Calculated properties

| crystal | symmetry | case | theory | remark | result |
|---|---|---|---|---|---|
| monoclinic Ti2SnPtS8 | P2/m | +0.5% biaxial strain in the (001) plane | r2SCAN+D3(BJ) | - | lattice parameter along the a axis 6.091 angstrom; lattice constant b 3.525 angstrom; unit-cell parameter c 11.35 angstrom; density 4.539 g/cm^3; average nearest-neighbour interatomic distance 2.437 angstrom; shortest Sn nearest-neighbour distance 2.516 angstrom |
| Pd4AgCuAl2 | R-3m | - | r²SCAN | doubtful: it includes the strain energy of another functional's geometry | formation energy per atom -0.57 eV/atom |